| crystal | space group | case | theory | lattice heat conductivity [W/(m K)] | isotopically pure lattice thermal conductivity [W/(m K)] | lattice contribution to the thermal conductivity with 100 nm grains [W/(m K)] | lattice thermal diffusivity αL [mm²/s] | CV [MJ/(m³ K)] | specific-heat-weighted anharmonic phonon linewidth in percent of frequency |
|---|---|---|---|---|---|---|---|---|---|
| SrCa4(PO4)3F | P63 | at 600 K | DFT-r2SCAN | 1.1 | 1.1 | 1.1 | 0.38 | 2.88 | 7.6 |